Calculated properties

| compound | symmetry | method | result |
|---|---|---|---|
| SrAl2GeO6 | No. 15 | r²SCAN+SOC | VB spin splitting 0.00 meV; valence-band linear Rashba/Dresselhaus spin-splitting coefficient 0.00 eV Å; SOC-induced conduction-band spin splitting 0.00 meV; CB spin-splitting coefficient α 0.00 eV Å |
| Au(AsF6)F | No. 14 | r²SCAN+rVV10 shifted to the HSE06 gap | index of refraction for 589 nm light polarized perpendicular to the bc-plane 1.50; index of refraction for b-polarized light (589 nm) 1.59; nc(589 nm) 2.10 |
| Y5CoIn2 | No. 55 | r2SCAN | orbital-resolved DOS at EF for Y 4d (eV⁻¹ per Y atom) 0.56; orbital-resolved DOS at EF for Co 3d (eV⁻¹ per Co atom) 0.18; orbital-resolved DOS at EF for In 5s (eV⁻¹ per In atom) 0.010; orbital-resolved DOS at EF for In 5p (eV⁻¹ per In atom) 0.34 |
| ThRuAsN | No. 129 | r2SCAN | ε2^inter(0.5 eV) 1.4; ε2^inter(0.75 eV) 4.4; ε2^inter(1 eV) 4.4; ε2^inter(1.25 eV) 5.2; ε2^inter(1.5 eV) 7.6; ε2^inter(2 eV) 19 |